{"formula": "Ge4Ni7Pt", "sg": "P-3m1", "xc": "SevenNet-0 (machine-learned potential)", "elastic modulus C11 [GPa]": 205.0, "elastic modulus C12 [GPa]": 226.3, "elastic modulus C13 [GPa]": 119.5, "elastic modulus C33 [GPa]": 222.1, "elastic modulus C44 [GPa]": 13.20}
{"formula": "K2MgSe4Si", "sg": "I-42m", "xc": "PET-OMat-S (machine-learned potential)", "remark": "doubtful: the cell is unstable against strain in DFT", "elastic modulus C11 [GPa]": 29.60, "elastic modulus C12 [GPa]": 26.16, "elastic modulus C13 [GPa]": 18.51, "elastic modulus C33 [GPa]": 60.13, "elastic modulus C44 [GPa]": -11.53}
{"formula": "Cu2InLiSe4Ti", "sg": "P-42m", "xc": "PET-OMat-S (machine-learned potential)", "elastic modulus C11 [GPa]": 53.95, "elastic modulus C12 [GPa]": 26.77, "elastic modulus C13 [GPa]": 26.00, "elastic modulus C33 [GPa]": 48.76, "elastic modulus C44 [GPa]": -7.83}
{"formula": "Co2Pt5Ru3Si5", "sg": "R3m", "xc": "PET-OMat-S (machine-learned potential)", "elastic modulus C11 [GPa]": 171.4, "elastic modulus C12 [GPa]": 162.9, "elastic modulus C13 [GPa]": 169.2, "elastic modulus C33 [GPa]": 207.5, "elastic modulus C44 [GPa]": -3.83}
{"formula": "MnNa2O8P2Pb", "sg": "P-3m1", "xc": "SevenNet-l3i5 (machine-learned potential)", "elastic modulus C11 [GPa]": 121.4, "elastic modulus C12 [GPa]": 77.01, "elastic modulus C13 [GPa]": 55.05, "elastic modulus C33 [GPa]": 105.9, "elastic modulus C44 [GPa]": 15.38}
{"formula": "SrAu4Sb4", "sg": "I4/m", "xc": "DFT (PBEsol)", "elastic modulus C11 [GPa]": 79.83, "elastic modulus C12 [GPa]": 37.88, "elastic modulus C13 [GPa]": 38.75, "elastic modulus C33 [GPa]": 102.9, "elastic modulus C44 [GPa]": 9.03}
{"formula": "Rb3SeTaTe3", "sg": "R3m", "case": "keeping the K3TaSeTe3 lattice", "xc": "PET-OMat-S (machine-learned potential)", "elastic modulus C11 [GPa]": 21.41, "elastic modulus C12 [GPa]": 15.14, "elastic modulus C13 [GPa]": 12.13, "elastic modulus C33 [GPa]": 33.57, "elastic modulus C44 [GPa]": 5.62}
{"formula": "MoRu4Cu", "sg": "I422", "xc": "PET-OMat-S (machine-learned potential)", "elastic modulus C11 [GPa]": 260.4, "elastic modulus C12 [GPa]": 275.9, "elastic modulus C13 [GPa]": 182.1, "elastic modulus C33 [GPa]": 313.1, "elastic modulus C44 [GPa]": 36.99}
{"formula": "AuBa2BrS2", "sg": "R-3m", "xc": "DFT (PBEsol)", "elastic modulus C11 [GPa]": 42.68, "elastic modulus C12 [GPa]": 30.35, "elastic modulus C13 [GPa]": 20.72, "elastic modulus C33 [GPa]": 21.88, "elastic modulus C44 [GPa]": -3.62}
{"formula": "PtTa", "sg": "Pm-3m", "xc": "PET-OMat-S (machine-learned potential)", "remark": "doubtful: the cell is unstable against strain in DFT", "elastic modulus C11 [GPa]": 185.9, "elastic modulus C12 [GPa]": 254.9, "elastic modulus C44 [GPa]": 42.05}
{"formula": "ILaO4Y2", "sg": "P4/mmm", "xc": "MACE-MPA-0 (machine-learned potential)", "elastic modulus C11 [GPa]": 165.9, "elastic modulus C12 [GPa]": 51.43, "elastic modulus C13 [GPa]": 19.45, "elastic modulus C33 [GPa]": 73.19, "elastic modulus C44 [GPa]": -10.84}
{"formula": "Cu2NiSn", "sg": "R3m", "xc": "PET-OMat-S (machine-learned potential)", "elastic modulus C11 [GPa]": 198.5, "elastic modulus C12 [GPa]": 108.3, "elastic modulus C13 [GPa]": 79.24, "elastic modulus C33 [GPa]": 222.2, "elastic modulus C44 [GPa]": 21.30}
{"formula": "AlCoPtTi", "sg": "F-43m", "xc": "EAM (force field)", "elastic modulus C11 [GPa]": 83.83, "elastic modulus C12 [GPa]": 127.9, "elastic modulus C44 [GPa]": 50.29}
{"formula": "AuPt4Zr5", "sg": "P4/mmm", "xc": "PET-OMat-S (machine-learned potential)", "remark": "doubtful: the cell is unstable against strain in DFT", "elastic modulus C11 [GPa]": 103.7, "elastic modulus C12 [GPa]": 155.8, "elastic modulus C13 [GPa]": 149.6, "elastic modulus C33 [GPa]": 215.0, "elastic modulus C44 [GPa]": 56.03}
{"formula": "CdMgSn4Y6", "sg": "P4/mmm", "xc": "DFT (r2SCAN)", "remark": "doubtful: the cell is unstable against strain in DFT", "elastic modulus C11 [GPa]": 30.87, "elastic modulus C12 [GPa]": 91.19, "elastic modulus C13 [GPa]": 54.58, "elastic modulus C33 [GPa]": 75.92, "elastic modulus C44 [GPa]": -15.84}
{"formula": "AgAl2CuHg4", "sg": "R-3m", "xc": "PET-OMat-S (machine-learned potential)", "elastic modulus C11 [GPa]": 80.07, "elastic modulus C12 [GPa]": 66.81, "elastic modulus C13 [GPa]": 49.37, "elastic modulus C33 [GPa]": 55.06, "elastic modulus C44 [GPa]": -1.96}
{"formula": "BiInNiPd3", "sg": "P3m1", "xc": "PET-OMat-S (machine-learned potential)", "elastic modulus C11 [GPa]": 146.1, "elastic modulus C12 [GPa]": 123.1, "elastic modulus C13 [GPa]": 81.42, "elastic modulus C33 [GPa]": 176.2, "elastic modulus C44 [GPa]": 9.45}
{"formula": "Al2OTi6", "sg": "P-3m1", "xc": "DFT (PBEsol)", "remark": "doubtful: the cell is unstable against strain in DFT", "elastic modulus C11 [GPa]": 153.4, "elastic modulus C12 [GPa]": 182.3, "elastic modulus C13 [GPa]": 73.17, "elastic modulus C33 [GPa]": 277.1, "elastic modulus C44 [GPa]": 52.55}
{"formula": "BiPdRh", "sg": "P4/nmm", "xc": "hybrid DFT (HSE06)", "remark": "doubtful: the cell is unstable against strain in DFT", "elastic modulus C11 [GPa]": 167.1, "elastic modulus C12 [GPa]": 106.7, "elastic modulus C13 [GPa]": 102.1, "elastic modulus C33 [GPa]": 214.3, "elastic modulus C44 [GPa]": -40.44}
{"formula": "PtV8", "sg": "I4/mmm", "xc": "SevenNet-l3i5 (machine-learned potential)", "elastic modulus C11 [GPa]": 223.6, "elastic modulus C12 [GPa]": 157.6, "elastic modulus C13 [GPa]": 153.1, "elastic modulus C33 [GPa]": 220.7, "elastic modulus C44 [GPa]": 41.81}
{"formula": "MnSbSrZn", "sg": "P4/nmm", "xc": "MACE-MPA-0 (machine-learned potential)", "remark": "not the ground state; doubtful: it relaxed to a cell whose proportions differ from the given one's by over 8%", "elastic modulus C11 [GPa]": 42.61, "elastic modulus C12 [GPa]": 5.64, "elastic modulus C13 [GPa]": 19.76, "elastic modulus C33 [GPa]": 36.30, "elastic modulus C44 [GPa]": -12.86}
{"formula": "MoN5Ti4", "sg": "I4/mmm", "xc": "GFN1-xTB (tight binding)", "elastic modulus C11 [GPa]": 306.2, "elastic modulus C12 [GPa]": 191.4, "elastic modulus C13 [GPa]": 143.0, "elastic modulus C33 [GPa]": 339.7, "elastic modulus C44 [GPa]": -103.5}
{"formula": "Sc2V3Fe", "sg": "P63/mmc", "xc": "DFT (PBEsol)", "remark": "doubtful: the cell is unstable against strain in DFT", "elastic modulus C11 [GPa]": 172.3, "elastic modulus C12 [GPa]": 117.5, "elastic modulus C13 [GPa]": 119.0, "elastic modulus C33 [GPa]": 167.8, "elastic modulus C44 [GPa]": -114.4}
{"formula": "Au3CoSn3", "sg": "R-3", "xc": "PET-OMat-S (machine-learned potential)", "elastic modulus C11 [GPa]": 58.16, "elastic modulus C12 [GPa]": 108.4, "elastic modulus C13 [GPa]": 58.93, "elastic modulus C33 [GPa]": 109.5, "elastic modulus C44 [GPa]": 9.05}